AuAg2 (P-3m1) was studied in DFT-PBEsol, where its calculated band gap equals 0.00 eV.
Within DFT-PBEsol, Ge2NbTiO8 (C222, orthorhombic) is found to have a calculated band gap of 0.00 eV.
Within HSE06@PBE, Al2PCl (Pmn21) is found to have a calculated band gap of 1.27 eV.
Within HSE03, the (11-20) surface of PbCdSSe (R3m) (4.1 Å film) is found to have a calculated band gap of 2.46 eV.